1. NaRbSn₂I₆ [#123]: PBE+D3(BJ) formation enthalpy -1.03 eV per atom
2. LiIn₂Ge₂ [#141]: PET-OMAD-S (machine-learned potential) (remark: without LO-TO splitting) ω_max(Γ) 307 cm^-1
3. HfSn₃S₈ [#10]: PET-OMAD-S+D3(BJ) (machine-learned potential) average volume per atom 21.0 Å3/atom
4. RbAuSe [Cmcm]: DFT (PBEsol) longest Se–X distance (X = first-shell neighbor) 2.423 Å
5. GeSi₂O₆ [#5], under uniaxial strain of +2% in the [001] direction: PET-OMat-S (machine-learned potential) strain energy Es 1.491 meV/atom, σ (uniaxial, tension positive) 1.746 GPa
6. GaInAsSb [#156]: r2SCAN meta-GGA average volume per atom 28.7 Å3/atom
7. NbP [#109], (001) in-plane biaxial strain of +1%: DFT (PBE) strain energy Es 3.533 meV/atom, average in-plane normal stress (+ tensile, − compressive) 3.593 GPa
8. Hf₂SnGeO₈ [#65], +1.5% equibiaxial strain in (010), other strain components zero: rev-vdW-DF2 me* 0.32 m_0
9. Cr2O3 [R-3c]: LAK (remark: not the ground state) highest spin magnetic moment among all atomic sites 2.929 Bohr magnetons [experiment: ordered moment = 2.76 μB (for Cr, extrapolated to 0 K)]
10. CuC2N2Te2, sheet: PW91 (remark: doubtful) electron work function 4.03 eV
11. FeNbS₂Se₂ [#187]: optB86b-vdW electronic DOS in a window of about ±0.2 eV centered on the Fermi energy 0.695 states/eV per atom, degree of spin polarisation around EF -13.60 %, highest spin magnetic moment among all atomic sites 1.561 Bohr magnetons
12. Ta₂O₅ [#59]: r2SCAN+D3(BJ) me* 0.50 m_0